Computed values

| Crystal | Case | Method | Remark | Initial-state Ge 2p core-level shift ΔEB with respect to the perfect crystal for the atom at 4.6 Å from the defect centre [eV] | Initial-state Ge 2p core-level shift ΔEB with respect to the perfect crystal for the atom at 4.8 Å from the defect centre [eV] |
|---|---|---|---|---|---|
| diamond-cubic Ge | nearest-neighbor Sn_Ge–Fᵢ pair, expt. lattice, Q = +1 | r2SCAN meta-GGA | such values missed their lab check; one k-point can split like atoms by about 0.3 eV | 0.25 | 0.25 |